| compound | space group | functional | remark | net magnetization [μB/atom] |
|---|---|---|---|---|
| YLi2IO6 | R-3, #148 | r²SCAN | - | 0.0 |
| InLuPbS4 | Pnma, #62 | r²SCAN | - | 0.0 |
| Bi2InTe | R-3m, #166 | r2SCAN+rVV10 | - | 0.0 |
| Ba3Ge2C6H3 | R3m, #160 | r²SCAN | - | 0.0 |
| CdYKTe3 | Cmcm, #63 | r2SCAN+rVV10 | - | 0.0 |
| ZnMgGeTe3 | R3m, #160 | r2SCAN+rVV10 | - | 0.0 |
| rhombohedral LaAlO3 | R-3c | HSE06 | - | 0.0 |
| CdZr | P4/mmm, #123 | PBEsol | - | 0.0 |
| W3Y2Rb2O13 | C2/c, #15 | r²SCAN | - | 0.0 |
| GaBeIr2 | Fm-3m, #225 | r²SCAN | - | 0.0 |
| 1T-niobium ditelluride | - | r²SCAN | - | 0.0 |
| LaLuO2Te | P4/nmm | r2SCAN+rVV10 | - | 0.0 |
| SmMnSbO | P4/nmm | r²SCAN | 4f moments left out | 0.0 |
| HfSeS | F-43m, #216 | r²SCAN | - | 0.0 |
| RuZrH | P4/mmm, #123 | PBE | - | 0.0 |
| PdAg2O2 | Immm, #71 | HSE06 | - | 0.0 |